aqueous cleavage of the Si-O bond of Si-OH at a corner of the cube Si8O12, whose other corners bear H (a cluster model of SiO2) by HF, associative pathway, 3 additional explicit waters, etchant concentration 1 mol/L; ωB97M-V/SMD//B3LYP-D4 (remark: this method missed its lab check; the change with temperature is unreliable); Gibbs energy barrier at 80 °C (largest rise from the reactants or any minimum reached first) 55.0 kJ/mol; log10 of the Eyring rate per bond in s⁻¹ (80 °C, 1 mol/L of etchant) 4.7
amorphous SiO2 of low density, one Ne atom, at one cell's bottleneck, centred 3.08 Å from the nearest atom of the undisturbed glass, closest contact Ne to O 3.08 Å, at the transition state; r2SCAN+rVV10 (remark: the glass is a bond-switching model; the barrier is only a lower bound for its path; a lower path may be missing; the top is approximate, as no saddle converged); harmonic wavenumber of the guest with the glass held still (highest mode) 50 cm-1; harmonic wavenumber of the guest with the glass held still (2nd highest mode) 40 cm-1
Si-Br acid hydrolysis of Si(SiH₃)₃-Br with H₃O⁺ (halogen-etched Si cluster model, aqueous), associative pathway, 3 additional explicit waters, etchant concentration 1 mol/L; r2SCAN-D4/SMD//B3LYP-D4 (remark: this method missed its lab check; rough, as its top isn't a saddle; probably too high, as the hydronium must stay beside the bond); Gibbs energy barrier at 25 °C (largest rise from the reactants or any minimum reached first) 87.1 kJ/mol; log10 of the Eyring rate per bond in s⁻¹ (25 °C, 1 mol/L of etchant) -2.5
gas-phase reaction Fe(iPr-amd)2 → Fe(iPr-amd) + iPr-amd, iPr-amd: N,N'-diisopropylacetamidinato; a collision-limit estimate on r2SCAN-D4//PBE0-D3(BJ) (remark: not checked against measurements; a ground state's spin is unsure); log10 of an upper bound on the high-pressure rate constant in s⁻¹ (200 °C) -23.0; log10 of an upper bound on the high-pressure rate constant in s⁻¹ (300 °C) -15.2; log10 of an upper bound on the high-pressure rate constant in s⁻¹ (400 °C) -9.8
atomic Ir adsorbed on Ir(111) precovered with 5.8 I per nm², 1.03 nm² cell; rev-vdW-DF2; shortest bond from adsorbate Ir to surface Ir 2.59 Å
IrF₄(ads) on IrAl(110) with Al/Ir termination; RPBE//rev-vdW-DF2 (remark: the same calculation in rev-vdW-DF2 missed its lab check); adsorption energy (negative if bound) -3.60 eV; formation energy (against Ir(s), HF(g) and H2(g)) 0.76 eV
diamond cubic silicon, complex formed by an O interstitial and a lattice vacancy, charge +1, spin 1/2, about C2v symmetry, nucleus: Si with 4 Si at 2.36 Å, 5.74 Å from the atom with the most spin, mean of 4 alike; HSE06 hybrid DFT; net spin on the atom (in its Voronoi cell) 0.011 electrons; net s spin on the atom (in its PAW sphere) 0.001 electrons; net p spin on the atom (in its PAW sphere) 0.004 electrons
single Ni atom adsorbed on suspended single-layer black phosphorus; HSE06 hybrid DFT (remark: such sites, shapes and spins missed their lab check); height of the Ni atom above the sheet's outer atomic plane (charge 0) 0.98 Å; Bader charge of the Ni atom (charge 0) 0.08 e; net spin moment (charge -1) 1 μB; distance from the Ni atom to its nearest neighbour, P (charge -1) 2.20 Å; height of the Ni atom above the sheet's outer atomic plane (charge -1) 0.37 Å; Bader charge of the Ni atom (charge -1) 0.28 e